Computed values

Y2RuFe3 (10-10) (P63/mmc), 13.1 Å thick film by HSEsol (remark: doubtful) => vacuum work function 2.9 eV
HfGaAl (P4/nmm), (100) surface, 5.8 Å film by r2SCAN+SOC => vacuum work function 4.1 eV